Simulation summary

normally bonded O atom near the interface of amorphous Al2O3 on bixbyite In2O3(001), 1.9 Å into the amorphous Al2O3 from interface 1, total charge +1, reaction: O-H → H on another O, sought towards the channel's middle | HSE06 + transition-state theory with a kT/h prefactor (remark: one path at one site in one model; the products have a lower arrangement; not checked against measurements) | log10 of the ZPE-corrected reverse rate constant in s⁻¹ at 125 °C 8.7 | log10 of the ZPE-corrected reverse rate constant in s⁻¹ at 400 °C 10.6
α-quartz SiO2 (space group P3221), N on O's site next to N on O's site, charge -1, spin 1/2, about C1 symmetry, nucleus: O with 2 Si at 1.60 to 1.63 Å, 2.68 Å from the atom with the most spin | r²SCAN on HSE06 geometries (remark: HSE06, which gave the structure, may spread the hole too far) | ¹⁷O quadrupole coupling constant -5.00 MHz | Voronoi atomic spin population ρ 0.024 electrons
amorphous In-Ga oxide (In:Ga = 3:1), In atom (bonded to 5 O; to 6 O without the defect; 2.45 Å from the defect) at an O vacancy (charge +2; the missing O was bonded to 2 In and 1 Ga; nearest metals In at 2.4 Å, In at 2.5 Å, Ga at 3.0 Å, In at 3.2 Å and Ga at 3.4 Å) | HSE06 on r²SCAN geometries (remark: such values missed their lab check, which had only other elements; a learned potential made the glass) | ¹¹⁵In nuclear quadrupole coupling constant (C_Q) 251 MHz
single gas-phase pair of neutral He and Ge atoms, lowest electronic state found, relative to the separated-atom limit | scalar-relativistic CCSD(T) (remark: not checked against measurements) | interaction energy at a separation of 0.7 Å 54.57 eV | interaction energy at a separation of 0.8 Å 33.16 eV | interaction energy at a separation of 0.9 Å 20.38 eV | interaction energy at a separation of 1 Å 12.72 eV | interaction energy at a separation of 1.1 Å 8.093 eV | interaction energy at a separation of 1.2 Å 5.262 eV
amorphous InGaZnO4 (cooled at 3 K/ps), O vacancy holding one H (charge 0; as H on metal; the missing O was bonded to 3 In; nearest metals In at 2.1 Å, In at 2.1 Å, In at 2.2 Å, Zn at 2.9 Å and Ga at 3.5 Å) | r2SCAN (remark: not checked against measurements; a learned potential made the glass; it may ionize in a larger cell; this form is never the stable one in HSE06) | rms EPR linewidth ΔB_rms (whole pattern, In, Ga and H hyperfine structure) 159.9 mT | second-moment width √M2 of the full In, Ga and H ESR hyperfine envelope omitting the nucleus with the largest share of M2 108.5 mT | spin PR (fraction of the ~170-atom supercell) 0.092
Hf(NEt2)4 adsorbed on Ru(0001), with a quarter layer of O in hcp hollows (2×2), intact molecule, surface coverage 0.57 nm^-2 | r²SCAN+rVV10 | Bader net charge on the adsorbed molecule or its fragments 0.58 e | ΔWF on adsorption -1.15 eV
loss of the cyclic CCH2CH2CHCHCH2CH2CH ligand from adsorbed Rh(cyclo-CCH2CH2CHCHCH2CH2CH) to the Rh(211) surface, leaving Rh* | harmonic transition-state theory on r²SCAN+rVV10//rev-vdW-DF2 (remark: the same calculation in rev-vdW-DF2 missed its lab check on barriers; DFT didn't follow the whole path; the saddle is mainly another motion than the bond's breaking; the slab's lower magnetic state isn't used) | 200 °C forward rate constant, log10(k/s⁻¹) -2.5 | 300 °C forward rate constant, log10(k/s⁻¹) 0.2 | 400 °C forward rate constant, log10(k/s⁻¹) 2.0 | log10(k_rev/s⁻¹) at 300 °C, per site at unit coverages 1.0
gas-phase reaction Ge(NH2)(NMe2)3 → Ge(NH2)(NMe2)2 + NMe2 | a collision-limit estimate on ωB97M(2)//PBE0-D3(BJ) (remark: not checked against measurements) | maximum possible log10 k∞ at 200 °C, k∞ in s⁻¹ -14.2 | maximum possible log10 k∞ at 300 °C, k∞ in s⁻¹ -8.1 | maximum possible log10 k∞ at 400 °C, k∞ in s⁻¹ -3.9
monoclinic HfO2 (space group P21/c), F on O's site next to interstitial H, on the O site with 3 Hf neighbours at a mean 2.08 Å, net spin 1 μB at charge +1 and 0 μB at charge 0, in a metastable form at charge +1 | HISS + one-dimensional multiphonon theory with HSE06 coupling (remark: one charge is never the lowest (negative U); one vibration describes it poorly; the host also self-traps holes; such values missed their lab check badly, and real capture can be far faster) | direct multiphonon-emission cross section for valence-band hole capture at 300 K, q = 0 8.4e-18 cm²
the gas-phase dissociative electron attachment e⁻ + Ge(OH)(dmamp) → Ge(dmamp)⁻ (rearranged) + OH, dmamp: 1-dimethylamino-2-methyl-2-propoxo | r²SCAN-D4//ωB97X-D3(BJ) (remark: not checked against measurements) | thermodynamic energy threshold E_thr at 0 K 4.06 eV
an isolated pair of neutral Zn and Zr atoms, lowest electronic state found, head-on collision, by centre-of-mass energy | scalar-relativistic Hartree-Fock (remark: not checked against measurements) | closest-approach distance at 1000 eV 0.608 Å | closest-approach distance at 3000 eV 0.4275 Å
rutile-structured TiO2 with Ti-site Hf substitution (1 in 8 f.u.), P1 structure, (101) film constrained to the SnO2 lattice, directions refer to the ideal rutile unit cell | LDA (remark: the same calculation in r2SCAN+rVV10 missed its lab check; for one orientation of the dopants; the cell is polar, so this may be a frozen ferroelectric's response; r2SCAN+rVV10 missed a lab check of how strain shifts anatase's soft mode; undoped rutile TiO2 comes out much too soft) | soft-mode wavenumber along a 57 1/cm | polar soft-mode frequency ωSM along b 60 1/cm | wavenumber of the soft transverse optical phonon polarised along c 57 1/cm | relative weight of the soft mode in the phonon part of the permittivity (E ∥ a) 0.26 | fraction of the b-axis ionic permittivity due to the soft mode 0.13 | fractional soft-mode contribution to ε_ion along c 0.11